With PBEsol+DMFT at 600 K with a fixed double counting, we obtain for Fe₄Co₅Ge₃ [Imm2] (double counting: fixed, kelvin: 600) a smaller of the magnetic-ion shares of the valence and conduction band edge states in DMFT, taken as 0 when no gap exists or a wide band sets it of 0.0 %.
Calculations on Y₄RhC₂O [P6₃/mmc] (double counting: fixed, kelvin: 600) with PBEsol+DMFT at 600 K with a fixed double counting yield a smaller of the magnetic-ion shares of the valence and conduction band edge states in DMFT, taken as 0 when no gap exists or a wide band sets it of 0.0 %.